Calculated properties

Compound, System, Theory, Remark, Energy of mixing from Bi2Se3 and Sb2Se3 as such sheets [meV/atom]
Bi2Sb4Se9, sheet, optB88-vdW, doubtful: the cell and its end members may not have kept one structure, -1.999